GGA-PBE predicts that TiVMoC2 (space group No. 160) has a D(E) averaged from about 0.2 eV below to about 0.2 eV above EF of 0.406 states/eV per atom.
RPBE+SOC gives Li3Ga2 (space group No. 166) a D(E) averaged from about 0.2 eV below to about 0.2 eV above EF of 0.182 states/eV per atom.
GGA-PBEsol gives Ge2SiC (space group No. 115) (+1.5% biaxial strain parallel to (001)) a D(E) averaged from about 0.2 eV below to about 0.2 eV above EF of 0.065 states/eV per atom, a GH of 73.35 GPa, a polycrystalline Young's modulus (Hill) of 177.4 GPa, an elastic stiffness coefficient c11 of 187.7 GPa, an elastic stiffness coefficient c12 of 45.64 GPa and an elastic stiffness coefficient c13 of 66.05 GPa.
GGA-PBE gives ordered Ta0.5Nb0.5Al (space group No. 225) (keeping the TaNbMo2 lattice) a D(E) averaged from about 0.2 eV below to about 0.2 eV above EF of 1.055 states/eV per atom and an avg. Fermi velocity vF of 3.965 10⁵ m/s.
revTPSS gives AlIn2N2P (space group No. 119) a D(E) averaged from about 0.2 eV below to about 0.2 eV above EF of 0.079 states/eV per atom.
GGA-PBE gives hcp Ti a D(E) averaged from about 0.2 eV below to about 0.2 eV above EF of 1.089 states/eV per atom and an avg. Fermi velocity vF of 2.513 10⁵ m/s.
GGA-PBEsol predicts that HfNbC2 (space group No. 123) has a D(E) averaged from about 0.2 eV below to about 0.2 eV above EF of 0.297 states/eV per atom, an avg. Fermi velocity vF of 7.097 10⁵ m/s, a GH of 207.3 GPa, a polycrystalline Young's modulus (Hill) of 501.7 GPa, an elastic stiffness coefficient c11 of 549.2 GPa and an elastic stiffness coefficient c12 of 193.1 GPa.
GGA-PBEsol gives NbCu (space group No. 194) (remark: doubtful) a D(E) averaged from about 0.2 eV below to about 0.2 eV above EF of 0.608 states/eV per atom and an avg. Fermi velocity vF of 2.693 10⁵ m/s.